Calculated properties

PbSiSb2 (P3m1) by rVV10 → near-Fermi-level density of states (DOS, window half-width ≈ 0.2 eV) 0.270 states/eV per atom, average electron speed at the Fermi level 6.912 10⁵ m/s
In3Ga3PSb5 (Pmm2) by DFT-r2SCAN → near-Fermi-level density of states (DOS, window half-width ≈ 0.4 eV) 0.374 states/eV per atom
Ti2Cu3 (I4/mmm), +1% biaxial strain in the (001) plane by SevenNet-l3i5 (machine-learned potential) → E(ε) − E(0) 0.956 meV per atom, average in-plane stress (tensile positive) 1.112 GPa
Yb3Ag2HgGe3 (Ima2) by MS-PBEl → near-Fermi-level density of states (DOS, window half-width ≈ 0.4 eV) 0.479 states/eV per atom
SiAs2O7 (P63/m) by HSE06+BSE → binding energy of the first direct exciton 0.903 eV, lowest bright exciton energy 4.643 eV, n_BSE(589 nm) 1.792
CsK2MnO4 (I-42m) by DFT-r2SCAN → magnetic moment 0.25 μ_B/atom
HfZr2Pt4Bi4 (I-42m), +3.38% shear strain between [100] and [001] by DFT-HSE06 → nearest-neighbor distance averaged over all atoms 2.725 Å, distance from zirconium to the closest atom in its first coordination shell 2.734 Å, distance from zirconium to the furthest atom in its first coordination sphere 2.776 Å
Ge4Si5C3 (Pm) by GFN1-xTB (tight binding) → V/N 17.3 Å3/atom
NiZn2O4 (Imma), -2.25% biaxial strain in the (010) plane by DFT-PBEsol (remark: doubtful: the average over energy may be far from the value at the Fermi level itself, and can even change the other way) → near-Fermi-level density of states (DOS, window half-width ≈ 0.4 eV) 0.375 states/eV per atom
β-HgS (F-43m), +1.5% biaxial strain in the (001) plane by DFT-r2SCAN → mass density 7.338 g/cm^3, nearest-neighbor distance averaged over all atoms 2.577 Å, distance from mercury to the closest atom in its first coordination shell 2.577 Å, distance from mercury to the furthest atom in its first coordination sphere 2.577 Å, (001) out-of-plane strain -2.386 %; vs measured: unstrained HgS (black, cubic, F-43m): density = 7.7 g/cm³ (298 K)
Pt4Ni5 (I4/mmm), +0.8% biaxial strain in the (001) plane by BEEF-vdW → computed band-gap energy 0.00 eV
Na2BaMnP2O8 (P-3m1) by PBEsol+DMFT → computed band-gap energy 5.49 eV
Zr5TaRu8Ga2 (P2/m), +1.6% biaxial strain in the (100) plane by SevenNet-l3i5 (machine-learned potential) → V/N 16.8 Å3/atom
CeAg2In (P42/mmc) by PET-OMat-S (machine-learned potential) → isotropic shear modulus μ (Hill approximation) 12.85 GPa, VRH-averaged elastic modulus E 35.75 GPa, maximum zone-centre vibrational frequency of the computational cell 129.3 1/cm, configurational energy (Fm-3m ordering taken as zero) 207.5 meV per atom, Poisson's ratio ν_H in the Hill approximation 0.391
Pt3Ti2CuAl6 (Cmmm) by PET-OMat-S (machine-learned potential) → bulk modulus 144 GPa
BaY2Hg4 (Immm) by MGGAC → near-Fermi-level density of states (DOS, window half-width ≈ 0.2 eV) 0.701 states/eV per atom